Simulation summary

formula  space group  method  remark  mixing energy relative to Li$_{2}$O and K$_{2}$O in the Fm-3m structure [meV atom⁻¹]
ordered K$_{1.5}$Li$_{0.5}$O  #224  MACE-MPA-0 (machine-learned potential)  doubtful: the cell and its end members may not have kept one structure  229.8